Computed values

Calculations on a (11-20) slab of wurtzite SnC (7.1 Å film with H-terminated surfaces) with PBEsol yield an E_vac − E_CBM of 2.2 eV.
With PBE, we obtain for the (11-20) surface of InScO3 (space group R3c) (5.5 Å film) a theoretical band gap of 2.0 eV.